Computed values

1. SiH2CH3 adsorbed on Co/Si-terminated CoSi(100) precovered with 3.2 Me-amd per nm², 1.56 nm² cell, Me-amd: N,N'-dimethylacetamidinate: optB88-vdW//rev-vdW-DF2 (remark: the same calculation in rev-vdW-DF2 missed its lab check on clean surfaces; the layer has a lower arrangement that the search missed) energy of formation from CH4(g), SiH4(g) and H2(g) -0.12 eV
2. amorphous In-Ga-Zn oxide (In:Ga:Zn = 2:1:3), O atom (neighbours Zn at 1.86 Å (which has 3 O), Zn at 1.97 Å (4 O), Zn at 2.05 Å (3 O), Zn at 2.07 Å (4 O); 2.51 Å from the defect) at an O vacancy holding two H (charge 0; as two H on metals; the missing O was bonded to 2 In and 2 Zn; nearest metals In at 2.2 Å, In at 2.2 Å, Zn at 2.4 Å, Zn at 3.1 Å and Zn at 3.1 Å): LAK ΔSCF on r2SCAN geometries (remark: not checked against measurements; a learned potential made the glass) XPS chemical shift ΔEb of the O 1s level relative to its mean in the defect-free film -0.26 eV
3. interstitial Ga atom in the vicinity of the a-Al2O3/a-InGaZn4O7 interface, 4.7 Å into the amorphous Al2O3 from interface 1, bonded to 5 O at charge +3, bonded to 1 Al + 2 O at charge +1, Fermi level at the VBM of amorphous InGaZn4O7, against α-Ga: HISS (remark: one site in one model; not converged with the cell's size; a hybrid's energy for a metal is a doubtful reference; not checked against measurements) defect formation energy in charge state +3 -9.21 eV, defect formation energy in charge state +2 -4.81 eV
4. amorphous Ga2O3, Ga atom (neighbours O at 1.81, 1.87, 1.88 and 1.93 Å; nearest metal Ga at 2.99 Å; 4.33 Å from the defect) at an O vacancy holding one H (charge 0; as H on metal; the missing O was bonded to 3 Ga; nearest metals Ga at 1.5 Å, Ga at 1.7 Å, Ga at 2.7 Å, Ga at 2.8 Å and Ga at 3.4 Å): HSE06 on r2SCAN geometries (remark: a learned potential made the glass; this form is never the stable one in HSE06) Ns↑ − Ns↓ in the atom's PAW sphere 0.004 electrons, atomic p spin population (PAW sphere) 0.004 electrons, d-projected spin population within the atomic PAW sphere 0.001 electrons
5. SiH3SiH2 on Ru/Si-terminated RuSi(110) (CsCl type) with 12.3 O/nm² precoverage, supercell area of 0.97 nm²: optB88-vdW//rev-vdW-DF2 (remark: the same calculation in rev-vdW-DF2 missed its lab check on clean surfaces; the surface itself rearranges; the layer rearranges into a lower form than its reference; a bond is so stretched that an adsorbate may be little more than its pieces; an adsorbed state may be short-lived; the search may have missed a lower arrangement of the layer; may include a further rebuilding of the surface; the clean surface was searched harder than the layer) adsorption energy difference from the bare surface (positive if weaker) 1.96 eV
6. reaction Ru(C2H5)Cp(CO)2* + O* → Ru(C2H5)(CO)2* + cyclo[CH(O)CHCHCHCH]* on Ru(0001) precovered with 5.0 O per nm², supercell area of 1.59 nm²: harmonic transition-state theory on optB88-vdW//rev-vdW-DF2 (remark: the same calculation in rev-vdW-DF2 missed its lab check on clean surfaces' barriers; the barrier may be too high, as the path starts above the reactants' lowest state; only an estimate, as no saddle converged; may be too fast, as any rise to the separated fragments isn't counted) log10(kf/s⁻¹) at 200 °C, per site at unit coverages -5.7, log10(kf/s⁻¹) at 300 °C, per site at unit coverages -2.2, log10(kf/s⁻¹) at 400 °C, per site at unit coverages 0.2
7. the reaction AlCpCl2* → AlCpCl* + Cl* on Al/Cu-terminated η2-CuAl(001) (axes b < c < a): rev-vdW-DF2 (remark: this method missed its lab check; the top lies below the separated reactants or products) energy barrier for the surface reaction from the adsorbed initial state 0.31 eV, transition-state energy referenced to the vapour-phase reactant -1.96 eV
8. zircon-type HfSiO4, Ti_i: HSE06 (remark: a lower state may be missing; this method missed its lab check on levels) zero-phonon line for electron capture in charge state +3 3.85 eV, structural relaxation energy after a defect of charge +3 captures an electron 1.02 eV, average vibrational quantum for electron capture by a centre of charge +3 81 meV, lower bound on the Huang–Rhys factor S for electron capture in charge state +3 12.7, classical ΔEb for nonradiative electron capture at charge +3 1.95 eV, PL peak position for radiative electron capture by the +3 charge state 2.82 eV